Computed values

When a slab cut parallel to the (11-20) plane of TiTa3C4 (about 8 Å thick ({110} on the underlying cubic axes), with Nb for the outermost Ta) is calculated with PBEsol, the density of states N(E) averaged over approximately E_F ± 0.2 eV is 0.357 states/eV per atom.

When a slab cut parallel to the (001) plane of ZrGe3 (about 10 Å thick, with Hf for the outermost Zr) is calculated with r²SCAN (remark: doubtful), the density of states N(E) averaged over approximately E_F ± 0.2 eV is 0.367 states/eV per atom.

We ran r²SCAN on the rhombohedral Co6Nb6Ta(10-11) surface in R-3m, rhombohedral (12.6 Å film) and found that its density of states N(E) averaged over approximately E_F ± 0.2 eV is 1.189 states/eV per atom.

When the tetragonal GaPd2Mn(100) surface in I4/mmm, tetragonal (5.9 Å film) is calculated with PBEsol, the density of states N(E) averaged over approximately E_F ± 0.2 eV is 0.534 states/eV per atom, the spin polarization ratio near the Fermi energy is -16.82 % and the largest local magnetic moment (spin contribution) is 4.208 Bohr magnetons.

We ran LDA on the (010) surface of Rh5Sn in C2/m (7.8 Å film) and found that its density of states N(E) averaged over approximately E_F ± 0.2 eV is 1.677 states/eV per atom.

We ran PBEsol+SOC on the monoclinic H2V2O5(100) surface in C2/m, monoclinic (6.0 Å film) and found that its density of states N(E) averaged over approximately E_F ± 0.2 eV is 0.351 states/eV per atom, its largest local magnetic moment (spin contribution) is 0.993 Bohr magnetons and its largest magnitude of the atomic orbital moment μ_L is 0.015 Bohr magnetons.

When the trigonal Al6Cu3Ir(11-20) surface in P3m1, trigonal (6.2 Å film) is calculated with PBEsol (remark: doubtful), the density of states N(E) averaged over approximately E_F ± 0.2 eV is 0.339 states/eV per atom.

We ran HSE12s on the rhombohedral Sn6AuPd8(11-20) surface in R-3, rhombohedral (7.8 Å film) and found that its density of states N(E) averaged over approximately E_F ± 0.2 eV is 0.426 states/eV per atom.

When a two-dimensional (2D) nanosheet of monoclinic ordered MoSe1.5Te0.5 in Pm, monoclinic (3 layers) is calculated with rMS-RPBEl, the density of states N(E) averaged over approximately E_F ± 0.2 eV is 0.179 states/eV per atom.

When the tetragonal WTa5(110) surface in P4/mmm, tetragonal (9.2 Å film) is calculated with LDA (remark: doubtful), the density of states N(E) averaged over approximately E_F ± 0.2 eV is 1.028 states/eV per atom.

We ran r²SCAN on a (001) film of PtCu4 (about 7 Å thick, with Fe for the outermost Cu) and found that its density of states N(E) averaged over approximately E_F ± 0.2 eV is 0.625 states/eV per atom, its spin polarization ratio near the Fermi energy is -57.00 % and its largest local magnetic moment (spin contribution) is 3.239 Bohr magnetons.

When the (11-20) face of rhombohedral chromium diboride (CrB2) in R-3m, rhombohedral (4.3 Å film) is calculated with HSE06, the density of states N(E) averaged over approximately E_F ± 0.2 eV is 0.309 states/eV per atom.